Simulation summary

PtCuSn2 (P-3m1), (10-10) surface, 14.1 Å film / DFT (LDA) / electron work function: 4.6 eV
Ba2Bi2O2Se3 (C2/m), (010) surface, 6.2 Å film / DFT-PBE / electron work function: 3.6 eV
Cu2Pt (#164), (11-20)-oriented surface, 6.7 Å film / BLYP / electron work function: 4.5 eV
GeLiTl (#186), (10-10)-oriented surface, 7.8 Å film / DFT-PBEsol / electron work function: 3.4 eV
PdSi2Ti (#31), (1 0 0)-oriented surface, 3.9 Å film / DFT-PBEsol / electron work function: 4.6 eV
C3TiZr2 (#71), (0 0 1)-oriented surface, 19.5 Å film / DFT-PBE / electron work function: 3.1 eV
CoCu (#187), (11-20)-oriented surface, 12.3 Å film / DFT-PBEsol / electron work function: 4.5 eV
LaPd2Sb2 (#129), (1 0 0)-oriented surface, 4.6 Å film / DFT-r2SCAN / electron work function: 4.3 eV
CuSn4 (#68), (1 1 0)-oriented surface, 11.1 Å film / DFT (LDA) / electron work function: 4.4 eV
Ge2NbSi2W, (100) slab, about 12 Å thick (on the ordered crystal's own axes), with V for the outermost Ge / DFT-PBEsol / electron work function: 4.1 eV
PdTe2 (#205), (1 1 1)-oriented surface, 11.4 Å film / DFT-PBEsol / electron work function: 5.0 eV
AgAu3Pd2 (#12), (1 0 0)-oriented surface, 9.3 Å film / DFT-r2SCAN (remark: doubtful) / electron work function: 5.1 eV